Calculated properties

trigonal AgScP₂Se₆ (P3̄1c, No. 163), free-standing 2D crystal, 4 layers by HSE06+D3 -> average nearest-neighbor distance ⟨dNN⟩ 2.308 Å
Sr2Pd (I4/mcm), (100) surface, 14.9 Å film by r²SCAN -> average nearest-neighbor distance ⟨dNN⟩ 3.045 Å, slab thickness d between the centres of the outermost atoms 14.03 Å, minimum distance between any two atoms 2.975 Å